{"formula": "clean Ru(0001)", "case": "band of the symmetric Ru-Si stretch of Si bonded to three Ru (one mode per cell) at the reacting site after the step SiH2* → SiH* + H* (earlier: SiH4 dissociates at its bond to H, then the fragment gives H to the face), A_cell = 1.0 nm²", "xc": "rev-vdW-DF2", "remark": "such values missed their lab check in r2SCAN+rVV10; one H had left the Si atom beforehand, which the equation doesn't show; the product may have lower forms", "harmonic wavenumber [cm-1]": 362}
{"formula": "GaAs(110) clean surface", "case": "reaction Si2H6(g) → SiH3* + SiH3* (dissociative adsorption; SiH3 goes to the Ga atom and SiH3 to the As atom) at two bonded surface atoms (bare Ga and bare As), lateral cell area of 1.35 nm²", "xc": "transition-state theory on HSE06-D3(BJ)//r2SCAN+rVV10", "remark": "r2SCAN+rVV10 missed its lab check on barriers", "log10 of the rate of crossing the barrier in s⁻¹ (from the gas at 1 Torr, per free site, 400 °C)": -2.7, "log10 of the rate of crossing the barrier in s⁻¹ (from the gas at 1 Torr, per free site, 550 °C)": -1.8, "log10 of the rate of crossing the barrier in s⁻¹ (from the gas at 1 Torr, per free site, 700 °C)": -1.2, "log10 of the rate constant of crossing the barrier in s⁻¹ (from the adsorbed state, 400 °C)": 3.6, "log10 of the rate constant of crossing the barrier in s⁻¹ (from the adsorbed state, 550 °C)": 5.1, "log10 of the rate constant of crossing the barrier in s⁻¹ (from the adsorbed state, 700 °C)": 6.1}
{"formula": "H/Si(111)", "case": "reaction GeCl4(g) + H* → GeCl3* + HCl(g) (exchange with a surface group; the two bonds swap partners) at a surface Si atom, lateral cell area of 1.15 nm²", "xc": "transition-state theory on rev-vdW-DF2//r2SCAN+rVV10", "remark": "not checked against measurements", "log10 of the rate constant of crossing the barrier in s⁻¹ (from the adsorbed state, 800 °C)": 4.2}
{"formula": "interstitial carbon near the 4H-SiC(0001)/Al2O3 interface", "case": "5.4 Å inside 4H-SiC at interface 2 with Al2O3 (C face, (000-1)), bonds to 1 C plus 2 Si in the +2 charge state and to 4 Si in the -2 charge state", "xc": "HISS", "remark": "one site in one model; the same calculation in HSE06 missed its lab check", "transition level above valence band of 4H-SiC (+1/0) [eV]": 1.77}
{"formula": "4H-SiC", "case": "Ti_Si-N_C, 4H polytype, charge 0, spin 1/2, on the hexagonal site of C and the quasi-cubic site of Si, about Cs symmetry, nucleus: Si with 4 C at 1.83 to 1.90 Å, 3.11 Å from the atom with the most spin, mean of 2 alike", "xc": "HSE06", "net spin on the atom (in its Voronoi cell) [electrons]": 0.008, "net s spin on the atom (in its PAW sphere) [electrons]": 0.003, "net p spin on the atom (in its PAW sphere) [electrons]": 0.004}
{"formula": "amorphous 2:1:3 indium-gallium-zinc oxide", "case": "O atom (neighbours Ga at 1.99 Å (which has 5 O), Zn at 2.03 Å (4 O), Zn at 2.03 Å (4 O), In at 2.22 Å (5 O); 2.44 Å from the defect) at an O vacancy holding one H (charge +1; as H on metal; the missing O was bonded to 3 In and 1 Zn; nearest metals In at 2.0 Å, In at 2.1 Å, Zn at 2.5 Å, In at 2.6 Å and Zn at 3.2 Å)", "xc": "HSE06 ΔSCF on r2SCAN geometries", "remark": "not checked against measurements; a learned potential made the glass; without the cell's charged background, about 0.2 eV higher per unit of positive charge", "core-level O 1s binding-energy shift (relative to its element's mean in the defect-free film) [eV]": 0.02}
{"formula": "N2H4 on the (321) surface of molybdenum precovered with 3.0 (CH3)3CN species per nm²", "case": "lateral cell area: 1.67 nm²", "xc": "rev-vdW-DF2", "remark": "the layer has a lower arrangement that the search missed; the search may have missed a lower arrangement of the layer", "shortest bond from adsorbate N to surface Mo [Å]": 2.29, "longest N-H bond length within the adsorbate [Å]": 1.04, "N-N bond length within the adsorbate [Å]": 1.46}
{"formula": "GaSb", "sg": "F-43m", "case": "interstitial Zn at the Ga core of the 90° Shockley partial, Burgers vector 1/6⟨112⟩, line along ⟨110⟩, glide plane (111), core structure: glide set, with the double-period reconstruction, one defect per 17.3 Å of line", "xc": "r2SCAN", "remark": "not checked against measurements", "transition level above the bulk valence band (+2/0, at the core) [eV]": 0.18}
{"formula": "alpha-quartz GeO2", "case": "vanadium replacing Ge", "xc": "HSE06", "remark": "this method missed its lab check on levels", "emission width at 300 K (hole capture at charge 0) [eV]": 0.81}
{"formula": "TiSi", "sg": "Pnma", "case": "Ta_Si defect", "xc": "r2SCAN", "remark": "not checked against measurements", "solution energy (against bulk Ta and bulk Si) [eV]": 3.53}
{"formula": "wurtzite AlN", "sg": "P63mc", "case": "Mg_Al-Hf_Al, charge -1, spin 1/2, about Cs symmetry, nucleus: N with 4 Al at 1.87 to 1.90 Å, 3.55 Å from the atom with the most spin", "xc": "PBEsol on HSE06 geometries", "isotropic ¹⁴N hyperfine coupling a [MHz]": 27.5, "axial ¹⁴N hyperfine coupling b (A∥ = a + 2b) [MHz]": 1.19, "net spin on the atom (in its Voronoi cell) [electrons]": 0.041}
{"formula": "non-crystalline In-Ga oxide of metal composition In:Ga = 2:1", "case": "Ga atom (bonded to 6 O at 1.90 to 2.03 Å), undefected host, quenched structure no. 3", "xc": "r2SCAN with semicore states", "remark": "such values missed their lab check; a learned potential made the glass", "quadrupole coupling C_Q of ⁷¹Ga [MHz]": -11.0}
{"formula": "otherwise H-covered Ge(001) with a (2×1) reconstruction", "case": "reaction C2H5* → H* + C2H4(g) (β-hydride elimination; the group's β H atom goes to the Ge atom that bore the alkyl) at the two atoms of one dimer (Ge-C2H5 and Ge-H), lateral cell area of 2.56 nm²", "xc": "HSE06-D3(BJ)//r2SCAN+rVV10", "remark": "not checked against measurements; a lower path may exist; other bonds change too", "activation barrier [eV]": 3.49, "reverse barrier (from the adsorbed products) [eV]": 0.86}
{"formula": "free-standing (-111) slab of monoclinic (P21/c) ZrO2 with 6 cation layers", "case": "unpassivated, 44 Å² cell containing 1 Ca_Zr and 1 oxygen vacancy, dopants in the first cation layer at the surface", "xc": "LDA on r2SCAN+rVV10 geometries", "remark": "the same calculation in r2SCAN+rVV10 missed its lab check", "segregation energy from the film's middle (negative if favorable) [eV per Ca]": -2.066}
{"formula": "β-Ga2O3", "sg": "C2/m", "case": "Re on Ga's site, on the Ga site with 6 O neighbours at a mean 2.00 Å, net spin 1 μB at charge +3 and 2 μB at charge +2", "xc": "DD-r2SCAN", "mass-weighted displacement ΔQ between the charge states (+3/+2) [amu^½ Å]": 2.27, "largest displacement of an atom between the charge states (+3/+2) [Å]": 0.14}
{"formula": "Al(CH3CH(CH2)CH3)(hfac) adsorbed on Al/Cu-terminated θ-CuAl2(101)", "case": "hfac: hexafluoroacetylacetonate", "xc": "rev-vdW-DF2", "remark": "this method missed its lab check", "formation energy (against Al(s), CH4(g), H2O(g), HF(g) and H2(g)) [eV]": 8.60}
{"formula": "monoclinic-phase HfO2(001) capacitor with TaC(001) electrodes", "case": "O atom (bonded to 2 Hf at 1.96 to 1.98 Å with an angle of 107°; 2.3 Å from the defect's centre; 3.4 Å into the monoclinic HfO2(001) from the electrode's outer plane) at an O vacancy (2.1 Å into the monoclinic HfO2(001) from the electrode's outer plane) in a stack", "xc": "r2SCAN ΔSCF", "remark": "atoms' shifts narrowly missed their lab check; one small model of the interface; the stack has a lower, rebuilt form; atoms move off their sites; the shift's zero is unsure by a few tenths of an eV", "core-level O 1s binding-energy shift (relative to the mean line 3 to 5.5 Å from the metal in the monoclinic HfO2(001) without the defect) [eV]": -0.82}
{"formula": "Co at the Σ3(112)[1-10] symmetric tilt GB in fcc Ir", "case": "substitutional at Ir site, 1.38 solute atoms/nm²", "xc": "r2SCAN + Landauer transport", "remark": "this method missed its lab check on pure metals' clean boundaries; what a magnetic solute adds depends strongly on the functional; may not be converged", "specific resistance of one spin channel alone (spin up) [fΩ m²]": 1.31, "specific resistance of one spin channel alone (spin down) [fΩ m²]": 1.22}
{"formula": "Al2O3 on In3GaZn2O8 (both amorphous)", "case": "O atom (bonded to 3 Al at 1.76 to 1.79 Å; 1.4 Å into the amorphous Al2O3 from the interface) in a stack", "xc": "PBEsol ΔSCF on HSE06 geometries", "remark": "atoms' shifts narrowly missed their lab check; one small model of the interface", "core-level O 1s binding-energy shift (relative to the mean line inside the amorphous Al2O3) [eV]": 0.62, "initial-state part of the O 1s shift (relative to the mean line inside the amorphous Al2O3) [eV]": 0.53, "final-state (screening) part of the O 1s shift (relative to the mean line inside the amorphous Al2O3) [eV]": 0.09}
{"formula": "HfZrO4", "sg": "Pc", "case": "F on O's site next to Sr on Hf's site, polar orthorhombic phase, Hf and Zr in alternate (001) planes, charge 0, spin 1/2, on the O site with 2 Hf and 1 Zr at a mean 2.11 Å, about C1 symmetry, nucleus: F with 1 Zr at 2.15 Å, 1 Hf at 2.17 Å, 1 Sr at 2.25 Å and 1 O at 2.35 Å, part of the defect, 5.23 Å from the atom with the most spin", "xc": "HSE06", "remark": "this charge is never the stable one; the defect's images may have set the spin's place; in a test radical the isotropic part was over 25% off the all-electron value", "principal ¹⁹F hyperfine value (smallest in size) [MHz]": -2.45, "principal ¹⁹F hyperfine value (middle in size) [MHz]": -2.62, "principal ¹⁹F hyperfine value (largest in size) [MHz]": 4.15, "core-polarization part of the isotropic ¹⁹F hyperfine coupling [MHz]": -0.60}
{"formula": "AlF3", "case": "Al PKA, α-AlF3, CN = 6 (F), 176 atoms, 0 K, knock-on along the Miller–Bravais direction [1 -0.14 -0.86 -0.18], 22° from the closest bond, miss distance 0.5 Å to the F atom 4.1 Å in front, one MD run with 56.3 eV PKA energy", "xc": "r2SCAN molecular dynamics", "distance of the struck atom from its site (at 3.37 fs) [Å]": 0.66, "distance of the struck atom from its site (at 5.11 fs) [Å]": 0.95, "distance of the struck atom from its site (at 7.07 fs) [Å]": 1.20, "distance of the struck atom from its site (at 10.78 fs) [Å]": 1.61, "distance of the struck atom from its site (at 16.58 fs) [Å]": 2.22, "distance of the struck atom from its site (at 24.55 fs) [Å]": 3.02}
{"formula": "MgAl2O4 spinel", "case": "Y_Mg defect", "xc": "r2SCAN", "Bader charge of the Y atom (defect charge +1) [e]": 2.20}
{"formula": "beryllium- and hafnium-codoped wurtzite GaN, with 4.17% and 4.17% of cation sites occupied, respectively", "case": "zero stress, single Ga44Be2Hf2N48 SQS, monodomain state", "xc": "HSE06", "remark": "the same calculation in r2SCAN+rVV10 missed its lab check", "piezoelectric constant d33 [pm/V]": 3.0, "piezoelectric constant d31 [pm/V]": -1.5, "piezoelectric constant d15 [pm/V]": -2.8, "piezoelectric constant d33,f of a clamped film (along c) [pm/V]": 2.19}
{"formula": "rutile SnO2(110), hydroxylated with 4.7 terminal OH/nm² and 4.7 bridging OH/nm²", "case": "reaction OH* + N2H4 → NHNH2* + H2O (surface group's replacement), lateral cell area of 1.29 nm²", "xc": "r2SCAN+rVV10", "remark": "not checked against measurements; other bonds change too; sensitive to the slab's thickness", "reaction energy (from the separated reactants to the separated products) [eV]": -0.25, "desorption energy of the gaseous product [eV]": 0.02}